Computed values

| Crystal | Case | Functional | Remark | C_Q (e²qQ/h) of ¹⁷O [MHz] |
|---|---|---|---|---|
| amorphous InGaZnO_x (In/Ga/Zn molar ratio 2/1/3) | O atom (bonded to 2 In and 1 Ga; 3.51 Å from the defect) at an O vacancy with one H 3.6 Å away (charge -1; as H on metal; the missing O was bonded to 1 In, 2 Ga and 1 Zn; the metals nearest to the vacant site are Ga at 1.3 Å, In at 1.7 Å, Zn at 2.7 Å, Ga at 3.1 Å and Zn at 3.3 Å) | HSE06 on r²SCAN geometries | such values missed their lab check; a learned potential made the glass; metals trap two of the electrons, and in HSE06 such forms are almost never as stable as charge +1 | 4.60 |